1. Bi6S2Te7 [C2/m], -4.5% biaxial strain in the (100) plane: r2SCAN+D3(BJ) volume per atom 33.5 Å³/atom
2. HgPb2Sn3Te5Se [Cm]: r²SCAN enthalpy of formation -0.32 eV atom⁻¹